First-principles data

We ran r2SCAN on Mn2Pd4GaSb (R-3m) and found that its unscreened Drude ħω_p is 5.00 eV, its lowest of the three principal unscreened plasma energies is 4.26 eV, its lowest plasmon excitation energy is 13.16 eV, its plasmonic figure of merit −ε′/ε″ at 633 nm is 0.31, its solar-weighted absorptance of an optically thick sample is 39 % and its daylight transmittance of a 10 nm film is 43 %. We ran r2SCAN on Sr2RhAl3 (P6_3/mmc) and found that its DOS at E_F is 0.50 per eV per atom. When O3-KCrS2 is calculated with r2SCAN, the m_e* is 0.67 m_e. When BaPd3Sb (Imma) is calculated with r2SCAN, the imaginary part of the dielectric constant due to interband transitions at 0.5 eV is 40, the imaginary part of the dielectric constant due to interband transitions at 0.75 eV is 27, the imaginary part of the dielectric constant due to interband transitions at 1 eV is 17, the imaginary part of the dielectric constant due to interband transitions at 1.25 eV is 14, the imaginary part of the dielectric constant due to interband transitions at 1.5 eV is 21 and the imaginary part of the dielectric constant due to interband transitions at 2 eV is 16. When La6P2Te3S (C2/m) is calculated with r²SCAN+rVV10, the 11 component of the elastic stiffness tensor in Voigt notation is 157 GPa, the 12 component of the elastic stiffness tensor in Voigt notation is 22.3 GPa, the 13 component of the elastic stiffness tensor in Voigt notation is 30.2 GPa, the 22 component of the elastic stiffness tensor in Voigt notation is 118 GPa, the 23 component of the elastic stiffness tensor in Voigt notation is 66.7 GPa and the 33 component of the elastic stiffness tensor in Voigt notation is 111 GPa. When CuP4 (P2_1/c) is calculated with r2SCAN, the imaginary part of the dielectric constant due to interband transitions at 0.5 eV is 24, the imaginary part of the dielectric constant due to interband transitions at 0.75 eV is 20, the imaginary part of the dielectric constant due to interband transitions at 1 eV is 14, the imaginary part of the dielectric constant due to interband transitions at 1.25 eV is 12, the imaginary part of the dielectric constant due to interband transitions at 1.5 eV is 8.1 and the imaginary part of the dielectric constant due to interband transitions at 2 eV is 7.4. When Ru2PdZn9 (P4/mmm) is calculated with r2SCAN, the 4d orbital population per Ru atom (occupied states) is 8.1, the ruthenium 4d band centre (filled states only, Fermi level at zero) is -2.15 eV, the 4d orbital population per Pd atom (occupied states) is 9.6, the palladium 4d band centre (filled states only, Fermi level at zero) is -3.64 eV, the 3d orbital population per Zn atom (occupied states) is 10 and the zinc 3d band centre (filled states only, Fermi level at zero) is -7.77 eV. We ran r2SCAN on Rb3LiCu2F9 (P-3m1) and found that its 4p orbital population per Rb atom (occupied states) is 6.0, its occupied Rb 4p band center relative to the valence band maximum is -8.02 eV, its 3d orbital population per Cu atom (occupied states) is 8.9, its occupied Cu 3d band center relative to the valence band maximum is -3.28 eV, its 2p orbital population per F atom (occupied states) is 5.7 and its occupied F 2p band center relative to the valence band maximum is -3.06 eV. We ran r2SCAN on La2RuSi3 (Fmmm) and found that its cell volume per atom is 21.8 Å3/atom. When KFePdO4 (P2/m) is calculated with r²SCAN+U, the formation energy relative to the convex hull is 0.0 meV per atom and the D_calc is 4.42 g/cm³. When Ni2Pd5Al (Pbam) is calculated with r2SCAN, the enthalpy of formation is -0.30 eV atom⁻¹. When ScIr2Ga2 (P4/mbm) is calculated with r2SCAN, the reflectance at a wavelength of 450 nm is 48 %, the reflectance at a wavelength of 550 nm is 46 %, the reflectance at a wavelength of 633 nm is 51 % and the reflectance at a wavelength of 650 nm is 53 %.